HSE06 hybrid DFT predicts that Cu2ZnO4 in I41/amd has a theoretical Eg (direct) of 2.40 eV.
PBE0 gives Zr8Si7O28(AsO4) in I-4 a theoretical E_gap of 1.88 eV.